* PdPt2Fe in Pmmm: r2SCAN (remark: without LO-TO splitting) maximum zone-center phonon frequency (no LO-TO splitting) 209 cm-1